We ran PET-OMAD-S (machine-learned potential) on In3Ga2BN6 [P3m1] and found that its lowest optical phonon at the zone centre (negative if imaginary) is -164.4 cm⁻¹.